| compound | case | functional | remark | result |
|---|---|---|---|---|
| amorphous InGaZnO_x (In/Ga/Zn molar ratio 4/1/1) | O atom (bonded to 3 In; 3.81 Å from the defect) at interstitial H (charge -1; as a hydroxyl; nearest metals Zn at 2.5 Å, In at 2.8 Å, In at 2.8 Å, Ga at 3.0 Å and Ga at 3.1 Å) | HSE06 on r²SCAN geometries | such values missed their lab check; a learned potential made the glass; it may ionize in a larger cell; metals trap two of the electrons, and in HSE06 such forms are almost never as stable as charge +1 | quadrupole coupling C_Q of ¹⁷O 5.42 MHz |
| amorphous In-Ga-Zn oxide (In:Ga:Zn = 3:1:2) | O atom (bonded to 2 In and 1 Zn; 3.91 Å from the defect) at interstitial H (charge +1; as a hydroxyl; nearest metals In at 2.6 Å, In at 2.6 Å, In at 2.7 Å, Ga at 2.8 Å and Ga at 2.9 Å) | LAK on r²SCAN geometries | such values missed their lab check; a learned potential made the glass; the sign means little, as η is near 1 | quadrupole coupling C_Q of ¹⁷O -4.27 MHz |
| amorphous InGaZnO4 | O atom (neighbours Ga at 1.86 Å (which has 5 O), In at 2.09 Å (5 O), In at 2.12 Å (5 O); 3.39 Å from the defect) at an O vacancy holding one H (charge -1; as H on metal; the missing O was bonded to 3 In and 1 Zn; nearest metals Zn at 1.6 Å, In at 2.0 Å, In at 2.3 Å, In at 2.5 Å and Ga at 3.6 Å) | HSE06 on r²SCAN geometries | such values missed their lab check; a learned potential made the glass; metals trap two of the electrons, and in HSE06 such forms are almost never as stable as charge +1; the sign means little, as η is near 1 | quadrupole coupling C_Q of ¹⁷O 3.93 MHz; field-gradient asymmetry η 1 |
| amorphous InGaZnO_x (In/Ga/Zn molar ratio 4/2/3) | O atom (bonded to 2 Ga and 2 Zn at 1.94 to 2.05 Å), non-defective cell, melt-quench realization 1 | LAK on r²SCAN geometries | such values missed their lab check; a learned potential made the glass | quadrupole coupling C_Q of ¹⁷O -1.79 MHz |
| amorphous InGaZnO_x (In/Ga/Zn molar ratio 2/2/1) | O atom (bonded to 1 In, 1 Ga and 1 Zn; 2.51 Å from the defect) at interstitial H (charge +1; as a hydroxyl; nearest metals Zn at 2.3 Å, In at 2.5 Å, Zn at 2.6 Å, In at 2.6 Å and In at 2.8 Å) | LAK on r²SCAN geometries | such values missed their lab check; a learned potential made the glass | quadrupole coupling C_Q of ¹⁷O 5.09 MHz |
| non-crystalline Ga-Zn oxide of metal composition Ga:Zn = 5:1 | O atom (bonded to 2 Ga and 1 Zn; 2.80 Å from the defect) at an O vacancy holding one H (charge -1; as H on metal; the missing O was bonded to 3 Ga; nearest metals Ga at 1.3 Å, Ga at 2.0 Å, Ga at 2.4 Å, Ga at 3.0 Å and Ga at 3.5 Å) | r²SCAN | such values missed their lab check; a learned potential made the glass; metals trap two of the electrons, and in HSE06 such forms are almost never as stable as charge +1 | quadrupole coupling C_Q of ¹⁷O 4.97 MHz; field-gradient asymmetry η 0.06 |
| amorphous InGaZnO_x (In/Ga/Zn molar ratio 1/4/1) | O atom (bonded to 1 In and 2 Ga; 2.34 Å from the defect) at interstitial H (charge -1; as a hydroxyl; nearest metals Ga at 2.4 Å, Ga at 2.5 Å, Ga at 2.9 Å, In at 3.1 Å and Ga at 3.3 Å) | r²SCAN | such values missed their lab check; a learned potential made the glass; metals trap two of the electrons, and in HSE06 such forms are almost never as stable as charge +1; the sign means little, as η is near 1 | quadrupole coupling C_Q of ¹⁷O 4.92 MHz; field-gradient asymmetry η 0.90 |
| amorphous InGaZnO_x (In/Ga/Zn molar ratio 1/2/1) | O atom (neighbours Ga at 1.82 Å (which has 4 O), In at 2.09 Å (6 O), In at 2.18 Å (5 O); 2.33 Å from the defect) at interstitial H (charge -1; as H on metal; nearest metals Zn at 1.6 Å, In at 1.9 Å, Ga at 2.8 Å, In at 2.9 Å and In at 2.9 Å) | LAK on r²SCAN geometries | such values missed their lab check; a learned potential made the glass; usually not the lowest form at this charge | quadrupole coupling C_Q of ¹⁷O 5.13 MHz; field-gradient asymmetry η 0.88 |
| non-crystalline In-Zn oxide of metal composition In:Zn = 1:1 | O atom (bonded to 3 In and 1 Zn at 1.94 to 2.19 Å), non-defective cell, melt-quench realization 3 | HSE06 on r²SCAN geometries | such values missed their lab check; a learned potential made the glass | quadrupole coupling C_Q of ¹⁷O 2.38 MHz |
| amorphous InGaZnO_x (In/Ga/Zn molar ratio 1/3/6) | O atom (neighbours Zn at 1.88 Å (which has 4 O), Zn at 1.99 Å (4 O), Zn at 2.03 Å (4 O), Zn at 2.09 Å (4 O); 3.8 Å from the defect) at an O vacancy (charge 0; the missing O was bonded to 2 Ga and 2 Zn; nearest metals Ga at 1.4 Å, Ga at 1.6 Å, Zn at 2.1 Å, Zn at 2.5 Å and Zn at 3.3 Å) | HSE06 on r²SCAN geometries | such values missed their lab check; a learned potential made the glass | quadrupole coupling C_Q of ¹⁷O 2.21 MHz; field-gradient asymmetry η 0.54 |
| amorphous InGaZnO_x (In/Ga/Zn molar ratio 2/3/1) | O atom (bonded to 3 In at 2.08 to 2.14 Å), non-defective cell, melt-quench realization 1 | r²SCAN with semicore states | such values missed their lab check; a learned potential made the glass | quadrupole coupling C_Q of ¹⁷O 3.22 MHz |
| amorphous Ga$_{2}$O$_{3}$ | O atom (bonded to 4 Ga; 3.60 Å from the defect) at interstitial H (charge -1; as H on metal; nearest metals Ga at 1.6 Å, Ga at 2.3 Å, Ga at 2.6 Å, Ga at 2.7 Å and Ga at 3.1 Å) | LAK on r²SCAN geometries | such values missed their lab check; a learned potential made the glass; usually not the lowest form at this charge; includes a lasting rearrangement of the glass; the sign means little, as η is near 1 | quadrupole coupling C_Q of ¹⁷O -2.92 MHz |
| amorphous In-Ga-Zn oxide (In:Ga:Zn = 1:1:2) | O atom (bonded to 1 In and 2 Ga; 2.73 Å from the defect) at an O vacancy holding one H (charge +1; as H on metal; the missing O was bonded to 1 In, 1 Ga and 2 Zn; nearest metals Zn at 1.9 Å, Ga at 1.9 Å, In at 2.2 Å, Zn at 2.4 Å and In at 3.4 Å) | HSE06 on r²SCAN geometries | such values missed their lab check; a learned potential made the glass | quadrupole coupling C_Q of ¹⁷O 5.13 MHz |
| amorphous InGaZnO_x (In/Ga/Zn molar ratio 2/1/1) | O atom (bonded to 1 In and 2 Ga at 1.83 to 2.23 Å), non-defective cell, melt-quench realization 3 | r²SCAN with semicore states | such values missed their lab check; a learned potential made the glass | quadrupole coupling C_Q of ¹⁷O 5.70 MHz |
| non-crystalline In-Ga oxide of metal composition In:Ga = 1:1 | O atom (bonded to 2 In and 1 Ga; 2.50 Å from the defect) at an O vacancy holding one H (charge -1; as H on metal; the missing O was bonded to 4 In; nearest metals In at 2.1 Å, In at 2.3 Å, In at 2.3 Å, In at 2.6 Å and Ga at 3.1 Å) | HSE06 on r²SCAN geometries | such values missed their lab check; a learned potential made the glass; it may ionize in a larger cell; metals trap two of the electrons, and in HSE06 such forms are almost never as stable as charge +1 | quadrupole coupling C_Q of ¹⁷O 4.83 MHz |
| non-crystalline In-Ga oxide of metal composition In:Ga = 1:2 | O atom (bonded to 2 In and 1 Ga; 3.93 Å from the defect) at an O vacancy holding two H (charge +2; as one H on metal and a hydroxyl; the missing O was bonded to 1 In and 2 Ga; nearest metals Ga at 1.8 Å, In at 2.1 Å, Ga at 2.2 Å, In at 3.3 Å and Ga at 3.6 Å) | r²SCAN | such values missed their lab check; a learned potential made the glass; the structure isn't a minimum in HSE06 | quadrupole coupling C_Q of ¹⁷O 6.05 MHz; field-gradient asymmetry η 0.62 |